Calculated properties

(100) monoclinic ordered In0.4Ga0.6As surface (C2, no. 5), film 13.8 angstroms in thickness / DFT (PBEsol) / surface energy 0.83 J/m²
(010) monoclinic Sn4Cu3Au surface (C2/m, no. 12), film 10.7 angstroms in thickness / DFT-LDA (remark: doubtful: it includes the strain energy of another functional's geometry) / surface energy 1.07 J/m²
(11-20) theta-TaN surface, film 4.4 angstroms in thickness / DFT (PBE) / surface energy 3.15 J/m²
(111) L12 PtCo3 surface, film 4.2 angstroms in thickness / MEAM (force field) / surface energy 1.94 J/m²
(110) tetragonal Sc3Y2N5 surface (I4/mmm, no. 139), film 4.7 angstroms in thickness / vdW-DF-cx (remark: doubtful: it includes the strain energy of another functional's geometry) / surface energy 1.35 J/m²
Mg3NP (Pnma), (100) surface, 8.9 Å film / PET-OMAD-S (machine-learned potential) / surface energy 1.12 J/m²
(0001) hexagonal AuMg3 surface (P63/mmc, no. 194), film 8.5 angstroms in thickness / DFT (PBE) / surface energy 0.84 J/m²
(100) orthorhombic ordered Cd0.8Zn0.2S0.4Se0.6 surface (Imm2, no. 44), film 8.3 angstroms in thickness / PET-OMAD-S (machine-learned potential) / surface energy 0.36 J/m²
(010) orthorhombic PdLi2O2 surface (Immm, no. 71), film 5.7 angstroms in thickness / DFT (PBEsol) (remark: doubtful: it includes the strain energy of another functional's geometry) / surface energy 0.70 J/m²
(100) monoclinic Rh5Ir surface (C2/m, no. 12), film 6.6 angstroms in thickness / MACE-MPA-0 (machine-learned potential) / surface energy 1.89 J/m²
GaAl3AsSb3 (R3m), (11-20) surface, 10.8 Å film / DFT (PBE) / surface energy 0.50 J/m²
(111) cubic NiAl3 surface (Pm-3m, no. 221), film 6.7 angstroms in thickness / DFT (PBE) / surface energy 0.70 J/m²
(001) C49 HfSi2 surface (Cmcm, no. 63), film 9.1 angstroms in thickness / DFT (PBEsol) / surface energy 1.73 J/m²
(10-10) trigonal AlIn5N6 surface (P31m, no. 157), film 5.2 angstroms in thickness / PW91 (remark: doubtful: it includes the strain energy of another functional's geometry) / surface energy 1.48 J/m²
ScGaN2 (P3m1), (11-20) surface, 6.8 Å film / PET-OMAD-S (machine-learned potential) / surface energy 1.42 J/m²
(11-20) trigonal SnCdSb2 surface (P3m1, no. 156), film 9.2 angstroms in thickness / DFT (PBEsol) / surface energy 0.35 J/m²
In2Ga2AlAs5 (R3m), (11-20) surface, 4.1 Å film / PET-OMat-S (machine-learned potential) / surface energy 0.41 J/m²
(001) Ni surface, film 15.8 angstroms in thickness / DFT (PBE) / surface energy 2.26 J/m²; vs experiment: Ni (Fm-3m): mean surface energy 1.81 J/m² (solid-vapor, at the melting point)
SrCoNiAs2 (I-4m2), (100) surface, 8.1 Å film / DFT (PBE) / surface energy 0.75 J/m²
(100) orthorhombic SnNiAg2 surface (Pmn21, no. 31), film 6.8 angstroms in thickness / vdW-DF-C09 (remark: doubtful: it includes the strain energy of another functional's geometry) / surface energy 1.26 J/m²
(110) beta-AlNi surface, film 12.1 angstroms in thickness / DFT (PBEsol) / surface energy 1.81 J/m²
(110) cubic HfNF surface (F-43m, no. 216), film 12.7 angstroms in thickness / DFT (PBEsol) / surface energy 1.13 J/m²
(100) monoclinic Ni5Ba2Ge4 surface (C2/m, no. 12), film 5.4 angstroms in thickness / PET-OMAD-S (machine-learned potential) / surface energy 1.03 J/m²
(001) beta-CsCl surface, film 14.2 angstroms in thickness / r2SCAN meta-GGA / surface energy 0.11 J/m²
(001) rock-salt GeC surface (Fm-3m, no. 225), film 10.9 angstroms in thickness / MACE-MPA-0 (machine-learned potential) / surface energy 0.44 J/m²
(100) orthorhombic ordered Sn0.5Ge0.5O2 surface (Pmn21, no. 31), film 9.2 angstroms in thickness / rigid-ion Morse (force field) / surface energy 2.18 J/m²
(111) cubic Rb2SbCl6 surface (Fm-3m, no. 225), film 17.5 angstroms in thickness / DFT (PBEsol) / surface energy 0.06 J/m²
(100) orthorhombic ordered In0.4Ga0.6Sb surface (Imm2, no. 44), film 6.7 angstroms in thickness / r2SCAN meta-GGA / surface energy 0.53 J/m²
(10-10) anti-NiAs-type NbN surface, film 12.8 angstroms in thickness / DFT-LDA (remark: doubtful: it includes the strain energy of another functional's geometry) / surface energy 2.81 J/m²
(10-10) WZ InP surface, film 14.6 angstroms in thickness / DFT (PBE) / surface energy 0.51 J/m²; vs experiment: InP (F-43m): surface energy 0.86 J/m² (single crystal, (110) face, indentation bend fracture)
(100) melilite-type La2Si3N4O3 surface, film 3.9 angstroms in thickness / MACE-MPA-0+D3(BJ) (machine-learned potential) / surface energy 1.83 J/m²
(0001) beta-Si3N4 surface (P63/m, no. 176), film 7.3 angstroms in thickness / DFT-LDA (remark: doubtful: it includes the strain energy of another functional's geometry) / surface energy 3.11 J/m²; vs experiment: Si3N4 (phase not stated): mean surface energy 1.8 J/m² (clean powder surface)